Task: estimate the r²SCAN molecular dynamics result for the recoil ejection of O from the surface of bixbyite Y$_{2}$O$_{3}$(111) fluorinated with 3.1 bridging F per nm² (O atom 0.55 Å below the topmost atom, with 3 O-Y bonds to the surface, 10.79 eV recoil along the outward surface normal, 1.94 nm² cell, 0 K, single trajectory).
Answer: local magnetic moment in the atomic spheres of the O at 48.38 fs 1.07 μ_B, local magnetic moment in the atomic spheres of the O at 59.63 fs 1.14 μ_B and local magnetic moment in the atomic spheres of the O at 71.72 fs 1.17 μ_B